Calculated properties

GeNi2 [No. 194], under biaxial strain of -1% in the (0001) plane by DFT-LDA -> lowest optical phonon frequency at Γ (imaginary shown as negative) 102.5 cm^-1
β-BeO, [100] axis strained uniaxially by +4.5% by DFT (PBEsol) -> lowest optical phonon frequency at Γ (imaginary shown as negative) 195.7 cm^-1, average electronic part of the relative permittivity 3.059, long-wavelength index of refraction (isotropic average) 1.749; vs experimental value: unstrained BeO (alpha, P63mc): electronic permittivity 3 (300 K, approximate); unstrained BeO (bromellite (wurtzite type), P63mc): refractive index 1.719 (at 589 nm)